a-InGaZnO4 obtained at a quenching rate of 3 K ps⁻¹, O atom (bonded to 2 In and 1 Zn; 2.70 Å from the defect) at an O vacancy holding one H (charge +1; as H on metal; the missing O was bonded to 1 In, 1 Ga and 2 Zn; nearest metals Zn at 1.8 Å, In at 2.2 Å, Zn at 2.3 Å, Zn at 3.0 Å and Ga at 3.1 Å) by DFT-r2SCAN (remark: not checked against measurements; a learned potential made the glass; without the cell's charged background, about 0.2 eV higher per unit of positive charge; with the core hole its sign may differ) => O 1s BE shift (initial state only) vs. mean O BE of the defect-free film -0.21 eV, O 1s BE shift (initial state only, same atom, defective minus pristine) 0.26 eV